Computed values

With LDA, we obtain for the (11-20) face of Ni2Cu (space group P-3m1) (t_film = 6.3 Å) a calculated band gap of 0.0 eV.